{"compound": "HfTi3Si4", "space_group": "Pmn21", "system": "-0.5% biaxial strain in the (001) plane", "method": "DFT-LDA", "lattice parameter a [Å]": 3.608, "unit-cell edge length b [Å]": 12.93, "length of lattice vector c [Å]": 5.007, "theoretical density [g/cm^3]": 6.178, "average distance from each atom to its closest neighbor [Å]": 2.465, "minimum first-shell distance around Si [Å]": 2.380}